Sr2AuSb [Fm-3m] by r2SCAN → bulk modulus B 41 GPa
wurtzite cadmium(II) selenide by r2SCAN+rVV10 → bulk modulus B 54 GPa [measured: bulk modulus 53 GPa]
Zn5In2Te8 [I-4m2] by r2SCAN+rVV10 → bulk modulus B 41 GPa
Ti5Mo3 [C2/m] by r2SCAN → bulk modulus B 148 GPa
KSc2F7 [Cmmm] by r2SCAN → bulk modulus B 82 GPa
BaLa4Cu4FeO13 [P4/m] by r2SCAN+U → bulk modulus B 145 GPa
niobium tetratelluride [P4/mcc] by r2SCAN+rVV10 → bulk modulus B 42 GPa
Ti2NbSnN [Cmcm] by r2SCAN → bulk modulus B 157 GPa
CaY2Se2S2 [Pnma] by r2SCAN+rVV10 → bulk modulus B 63 GPa
Ni2InGe [P21/m] by r2SCAN → bulk modulus B 124 GPa
TaMoTe4 [Pmn2_1] by r2SCAN+rVV10 → bulk modulus B 48 GPa
tungsten digermanide [I4/mmm] by r2SCAN → bulk modulus B 191 GPa
PbCu2FeTe4 [I-42m] by r2SCAN → bulk modulus B 46 GPa
PtTeCl2 [P-1] by r2SCAN+rVV10 → bulk modulus B 28 GPa
TmSbO4 [P-1] by r2SCAN → bulk modulus B 166 GPa
ScTa3O9 [P2_1/m] by r2SCAN → bulk modulus B 150 GPa